Simulation summary

Cu2InSn (P4/mmm, tetragonal); PET-OMat-S (machine-learned potential) (remark: doubtful: it relaxed to a cell whose proportions differ from the given one's by over 8%); second-order elastic constant C11: 76.95 GPa; second-order elastic constant C12: 62.88 GPa; second-order elastic constant C13: 61.07 GPa; second-order elastic constant C33: 92.54 GPa; second-order elastic constant C44: -8.33 GPa
LiAgF2 (R-3m, rhombohedral); PBE+D3; second-order elastic constant C11: 78.50 GPa; second-order elastic constant C12: 26.23 GPa; second-order elastic constant C13: 24.50 GPa; second-order elastic constant C33: 234.7 GPa; second-order elastic constant C44: -3.85 GPa
Pt3Ni4Ge3Si (P3m1, trigonal); MACE-MPA-0 (machine-learned potential); second-order elastic constant C11: 196.9 GPa; second-order elastic constant C12: 150.2 GPa; second-order elastic constant C13: 120.1 GPa; second-order elastic constant C33: 116.7 GPa; second-order elastic constant C44: -4.20 GPa
ScGa2AlSe6 (R3); MACE-MPA-0 (machine-learned potential); second-order elastic constant C11: 66.35 GPa; second-order elastic constant C12: 60.56 GPa; second-order elastic constant C13: 24.13 GPa; second-order elastic constant C33: 69.41 GPa; second-order elastic constant C44: -10.57 GPa
hafnium germanate (HfGeO4) (P-4m2, tetragonal); MACE-MPA-0 (machine-learned potential); second-order elastic constant C11: 271.9 GPa; second-order elastic constant C12: 268.9 GPa; second-order elastic constant C13: 64.12 GPa; second-order elastic constant C33: 163.2 GPa; second-order elastic constant C44: -306.3 GPa
elemental ruthenium (Ru) (Im-3m, cubic); DFT-PBEsol (remark: doubtful: the cell is unstable against strain in DFT); second-order elastic constant C11: 62.91 GPa; second-order elastic constant C12: 441.1 GPa; second-order elastic constant C44: 198.3 GPa
bcc titanium; WC (remark: doubtful: the cell is unstable against strain in DFT); second-order elastic constant C11: 101.5 GPa; second-order elastic constant C12: 122.3 GPa; second-order elastic constant C44: 38.46 GPa
In2AlN2As (P3m1, trigonal); DFT-PBEsol (remark: doubtful: the cell is unstable against strain in DFT); second-order elastic constant C11: 158.2 GPa; second-order elastic constant C12: 68.55 GPa; second-order elastic constant C13: 28.84 GPa; second-order elastic constant C33: 128.5 GPa; second-order elastic constant C44: -50.75 GPa
MnAuNiIn (F-43m, cubic); PET-OMat-S (machine-learned potential); second-order elastic constant C11: 109.1 GPa; second-order elastic constant C12: 116.0 GPa; second-order elastic constant C44: 43.60 GPa
TaSTe (F-43m, cubic), lattice fixed to that of ReSTe; DFT-PBEsol; second-order elastic constant C11: 38.24 GPa; second-order elastic constant C12: 111.6 GPa; second-order elastic constant C44: -20.81 GPa
HfZr2NbO8 (I-4); MACE-MPA-0 (machine-learned potential); second-order elastic constant C11: 387.3 GPa; second-order elastic constant C12: 132.9 GPa; second-order elastic constant C13: 98.06 GPa; second-order elastic constant C33: 322.5 GPa; second-order elastic constant C44: 11.99 GPa
RePdAgIn (F-43m, cubic); DFT-PBEsol (remark: doubtful: the cell is unstable against strain in DFT); second-order elastic constant C11: 150.3 GPa; second-order elastic constant C12: 175.7 GPa; second-order elastic constant C44: 90.51 GPa
Mg6CuS7 (R-3m); MACE-MPA-0 (machine-learned potential); second-order elastic constant C11: 90.77 GPa; second-order elastic constant C12: 85.86 GPa; second-order elastic constant C13: 43.12 GPa; second-order elastic constant C33: 132.1 GPa; second-order elastic constant C44: -40.37 GPa
Ni4AgCuSn2 (R-3m); PET-OMat-S (machine-learned potential); second-order elastic constant C11: 224.5 GPa; second-order elastic constant C12: 114.2 GPa; second-order elastic constant C13: 88.89 GPa; second-order elastic constant C33: 230.7 GPa; second-order elastic constant C44: 24.90 GPa
Cs2AgAlH6 (Fm-3m); DFT-PBEsol (remark: doubtful: the cell is unstable against strain in DFT); second-order elastic constant C11: -554.8 GPa; second-order elastic constant C12: 334.8 GPa; second-order elastic constant C44: 35.67 GPa
bcc elemental lead; DFT-r2SCAN (remark: doubtful: the cell is unstable against strain in DFT); second-order elastic constant C11: 27.08 GPa; second-order elastic constant C12: 51.25 GPa; second-order elastic constant C44: 16.40 GPa
B4Al2N5P (P3m1); MACE-MPA-0 (machine-learned potential); second-order elastic constant C11: 447.4 GPa; second-order elastic constant C12: 165.7 GPa; second-order elastic constant C13: 70.05 GPa; second-order elastic constant C33: 417.3 GPa; second-order elastic constant C44: -2.22 GPa
sodium monoxide (Na2O) (Pn-3m, cubic), lattice fixed to that of Ag2O; PET-OMAD-S+D3(BJ) (machine-learned potential); second-order elastic constant C11: 67.13 GPa; second-order elastic constant C12: 69.98 GPa; second-order elastic constant C44: 25.90 GPa
TaWCrN3 (P-6, hexagonal); MACE-MPA-0 (machine-learned potential); second-order elastic constant C11: 228.9 GPa; second-order elastic constant C12: 275.4 GPa; second-order elastic constant C13: 224.6 GPa; second-order elastic constant C33: 595.9 GPa; second-order elastic constant C44: 70.91 GPa
Ag2MnN2 (P-3m1, trigonal); SevenNet-l3i5 (machine-learned potential); second-order elastic constant C11: 201.5 GPa; second-order elastic constant C12: 82.80 GPa; second-order elastic constant C13: 53.93 GPa; second-order elastic constant C33: 173.0 GPa; second-order elastic constant C44: -42.80 GPa
Cs3LuBr6 (Fm-3m, cubic); SevenNet-l3i5 (machine-learned potential); second-order elastic constant C11: 30.06 GPa; second-order elastic constant C12: 4.18 GPa; second-order elastic constant C44: -0.16 GPa
Hf5SiN8 (I-4); PET-OMat-S (machine-learned potential); second-order elastic constant C11: -544.4 GPa; second-order elastic constant C12: 829.1 GPa; second-order elastic constant C13: 47.77 GPa; second-order elastic constant C33: 186.8 GPa; second-order elastic constant C44: 61.35 GPa
Ge3Si5C4 (P3m1); PET-OMat-S (machine-learned potential); second-order elastic constant C11: 204.4 GPa; second-order elastic constant C12: 50.21 GPa; second-order elastic constant C13: 32.90 GPa; second-order elastic constant C33: 128.3 GPa; second-order elastic constant C44: -89.61 GPa
TaCu (R-3m, rhombohedral); EAM (force field); second-order elastic constant C11: 220.7 GPa; second-order elastic constant C12: 108.3 GPa; second-order elastic constant C13: 48.64 GPa; second-order elastic constant C33: 220.1 GPa; second-order elastic constant C44: 23.10 GPa
PbMo5Ge6 (P3m1, trigonal); MACE-MPA-0 (machine-learned potential); second-order elastic constant C11: 57.91 GPa; second-order elastic constant C12: 57.21 GPa; second-order elastic constant C13: 63.00 GPa; second-order elastic constant C33: 131.8 GPa; second-order elastic constant C44: -48.52 GPa
rock-salt molybdenum mononitride; SevenNet-l3i5 (machine-learned potential) (remark: doubtful: the cell is unstable against strain in DFT); second-order elastic constant C11: 504.3 GPa; second-order elastic constant C12: 246.1 GPa; second-order elastic constant C44: -84.87 GPa
HfSi5C5Sn (P3m1, trigonal); SevenNet-l3i5 (machine-learned potential); second-order elastic constant C11: 264.0 GPa; second-order elastic constant C12: 103.9 GPa; second-order elastic constant C13: 79.11 GPa; second-order elastic constant C33: 320.7 GPa; second-order elastic constant C44: -395.4 GPa
Mo2Ni (P-3m1); DFT-PBEsol (remark: doubtful: the cell is unstable against strain in DFT); second-order elastic constant C11: 235.0 GPa; second-order elastic constant C12: 385.9 GPa; second-order elastic constant C13: 144.5 GPa; second-order elastic constant C33: 424.8 GPa; second-order elastic constant C44: -64.43 GPa
zinc-blende tungsten monocarbide; PET-OMAD-S (machine-learned potential); second-order elastic constant C11: 315.0 GPa; second-order elastic constant C12: 265.0 GPa; second-order elastic constant C44: -21.18 GPa
AuBiO2 (P4mm, tetragonal); SevenNet-l3i5 (machine-learned potential) (remark: doubtful: it relaxed to a cell whose proportions differ from the given one's by over 8%); second-order elastic constant C11: 41.06 GPa; second-order elastic constant C12: 41.38 GPa; second-order elastic constant C13: -0.71 GPa; second-order elastic constant C33: 43.90 GPa; second-order elastic constant C44: -8.09 GPa
Fe4As (Pm-3m, cubic); DFT-r2SCAN (remark: doubtful: the cell is unstable against strain in DFT); second-order elastic constant C11: 177.1 GPa; second-order elastic constant C12: 79.32 GPa; second-order elastic constant C44: -88.56 GPa
B1 vanadium(IV) carbide; SevenNet-0 (machine-learned potential); second-order elastic constant C11: 376.4 GPa; second-order elastic constant C12: 245.3 GPa; second-order elastic constant C44: -18.29 GPa